Simulation summary

Within optB88-vdW//rev-vdW-DF2, SiClCH2CHCH2* → SiCH2CHCH2* + Cl* on the Ni/Si-terminated NiSi(010) surface (lattice parameters b < a < c) (remark: not checked against measurements) is found to have an energy change of the surface reaction, each species adsorbed on its own of 0.11 eV.
Within r²SCAN+rVV10//rev-vdW-DF2, the reaction cyclo[C(CH)CHCHCHCH]* → cyclo[CCHCHCHCH]* + CH* on Si-terminated HfSi(210) (axes b < c < a) (remark: not checked against measurements) is found to have an energy change of the surface reaction, each species adsorbed on its own of -0.37 eV.